Computed values

HSE06 on r²SCAN geometries run on amorphous oxide of Ga and Zn in the atomic ratio 5:1, Ga atom (neighbours O at 1.83, 1.85 and 1.86 Å; H at 1.56 Å; nearest metal Ga at 2.87 Å; 1.56 Å from the defect) at an O vacancy holding one H (charge +1; as H on metal; the missing O was bonded to 2 Ga and 1 Zn; nearest metals Ga at 1.6 Å, Zn at 2.3 Å, Ga at 2.8 Å, Ga at 2.8 Å and Ga at 3.2 Å) (remark: such values missed their lab check; a learned potential made the glass) finished: ⁷¹Ga C_Q = -22.0 MHz, asymmetry parameter η of the electric field gradient tensor = 0.44